MoNiAl10 in No. 148, palladium-on-nickel substitution (Pd(Ni)), substituted fraction x = 1/4 | SOGGA | substitution energy: -0.68 eV
Sr2Pt4Ga3Sn in No. 115, neutral interstitial tin (Sn(i)), 30-atom cell, μi = μi(pure element) | r²SCAN+D3(BJ) (remark: doubtful: it includes the strain energy of another functional's geometry) | ΔEf: 1.53 eV
Y3Cu9Al2 in No. 12, neutral copper monovacancy (V(Cu)) (6-fold site), 28-atom cell, μi = μi(pure element) | r2SCAN meta-GGA | ΔEf: 0.88 eV
FeSi-type TcSi, neutral silicon monovacancy (V(Si)), 32-site supercell | r2SCAN meta-GGA | average nearest-neighbor outward relaxation at the defect site: -0.035 Å | greatest distance moved by any host atom: 0.100 Å
Y8C4Bi in No. 12 | HSE06 hybrid DFT | density of states N(E) averaged over approximately EF ± 0.4 eV: 0.564 states/eV per atom
ordered W0.5Mo0.5S1.5Se0.5 in No. 12 | r²SCAN+D3(BJ) | hole effective mass (harmonic mean over directions): 0.779 m0
RbKMgH4 (100) surface in No. 107, 6.1 Å thin film | r2SCAN meta-GGA | calculated lowest direct bandgap: 3.003 eV
TiNi2Al5 (100) surface in No. 139, 3.9 Å thin film | DFT-LDA | WF: 4.46 eV